Computed values

Calculations on FeNa3O3 in P21/c with r²SCAN+U yield a mean phonon frequency (Na) of 204 cm-1, a mean phonon frequency (Fe) of 275 cm-1 and a mean phonon frequency (O) of 376 cm-1.
Calculations on BaH2SiP4O14 in P-1 with r²SCAN yield a mean phonon frequency (Ba) of 85 cm-1, a mean phonon frequency (H) of 1534 cm-1, a mean phonon frequency (Si) of 510 cm-1, a mean phonon frequency (P) of 651 cm-1 and a mean phonon frequency (O) of 543 cm-1.
Calculations on Mg6S8Zr in Fm-3m with r²SCAN yield a mean phonon frequency (Mg) of 214 cm-1, a mean phonon frequency (Zr) of 152 cm-1 and a mean phonon frequency (S) of 234 cm-1.
Calculations on FeZr3F15 in R-3c with r²SCAN+U yield a mean phonon frequency (Fe) of 274 cm-1, a mean phonon frequency (Zr) of 251 cm-1 and a mean phonon frequency (F) of 311 cm-1.
With r²SCAN, we obtain for Ruddlesden-Popper Ca4O10Ti3 a mean phonon frequency (Ca) of 209 cm-1, a mean phonon frequency (Ti) of 305 cm-1 and a mean phonon frequency (O) of 405 cm-1.
With r²SCAN, we obtain for Al5Ba3 in P63/mmc a mean phonon frequency (Ba) of 73 cm-1 and a mean phonon frequency (Al) of 197 cm-1.
With r²SCAN, we obtain for Cu3S2Se2V in Cmm2 a mean phonon frequency (Cu) of 144 cm-1, a mean phonon frequency (V) of 310 cm-1, a mean phonon frequency (Se) of 165 cm-1 and a mean phonon frequency (S) of 286 cm-1.
Calculations on AgSb2Se3Te in R-3m with r²SCAN+rVV10 yield a mean phonon frequency (Ag) of 85 cm-1, a mean phonon frequency (Sb) of 94 cm-1, a mean phonon frequency (Te) of 85 cm-1 and a mean phonon frequency (Se) of 118 cm-1.